formula; space group; system; theory; remark; result
cubic Si; Fd-3m; knocked-on silicon atom, E_PKA = 15.7 eV, single run, coordination 4 Si, 144-atom box, 0 K, recoil angle ≈3° to [211] and 22° to a PKA-to-neighbor bond vector, impact parameter b = 0.9 Å for Si 2.2 Å ahead; r2SCAN molecular dynamics; -; "time of the highest potential energy 103.0 fs; distance of the struck atom from its site (at the highest potential energy) 2.76 Å; closest Si-Si approach in the cell 1.68 Å"
single W-for-Nb substitution in the uppermost atomic plane of Nb(110); -; -; rev-vdW-DF2; this method missed its lab check on pure metals; "substitution energy (W taken from solid W, Nb returned to solid Nb) 0.43 eV; segregation energy (from the like site 4.6 Å deep, negative if this site is favored) 0.55 eV"
benzotriazole adsorbed on β-Si3N4(0001) with 6.0 NH2 and 6.0 NH per nm²; -; molecular adsorption, coverage 0.67 nm⁻²; r2SCAN+rVV10; -; "deformation energy of the surface 0.15 eV; deformation energy of the adsorbate 0.05 eV; interaction energy of the deformed adsorbate and surface -0.99 eV; nonlocal dispersion term of the adsorption energy -0.32 eV"
OH⁻-induced splitting of the Si–N bond of the water-solvated silicon nitride cluster SiF3-NH2; -; associative pathway, 3 additional explicit waters, etchant concentration 1 mol/L; ωB97M-V/C-PCM//B3LYP-D4; "this method missed its lab check; the change with temperature is unreliable; ωB97M-V's Si-N barriers are far below those from measured etch rates"; log10 of the Eyring rate per bond in s⁻¹ (80 °C, 1 mol/L of etchant) 6.1
the gas-phase reaction Sr(iPrCp)2 → Sr(iPrCp) + iPrCp; -; -; a collision-limit estimate on r2SCAN-D4//PBE0-D3(BJ); not checked against measurements; "log10 of an upper bound on the high-pressure rate constant in s⁻¹ (200 °C) -18.5; log10 of an upper bound on the high-pressure rate constant in s⁻¹ (300 °C) -11.6; log10 of an upper bound on the high-pressure rate constant in s⁻¹ (400 °C) -6.7"
CH3N(a) → CH2N(a) + H(a) on IrAl(110)-Al/Ir; -; -; harmonic transition-state theory on r2SCAN+rVV10//rev-vdW-DF2; the same calculation in rev-vdW-DF2 missed its lab check on barriers; "log10 of the forward rate constant in s⁻¹ (200 °C) 6.1; log10 of the forward rate constant in s⁻¹ (300 °C) 7.3; log10 of the forward rate constant in s⁻¹ (400 °C) 8.1; log10 of the backward rate constant in s⁻¹ (300 °C, per site at unit coverages) 2.6"
the gas-phase ion-pair formation e⁻ + CF3CF2CHF2 → CHF2CF2⁺ + CF3⁻ + e⁻; -; parent molecule: 1,1,1,2,2,3,3-heptafluoropropane; B2GP-PLYP-D3(BJ)//ωB97X-D3(BJ); not checked against measurements; thermochemical threshold energy at 0 K 11.13 eV
gaseous AlH2(OH); -; name: dihydrido(hydroxo)aluminium; CCSD(T)//ωB97X-D3(BJ); not checked against measurements; "vertical ionization energy 11.27 eV; adiabatic ionization energy 10.45 eV"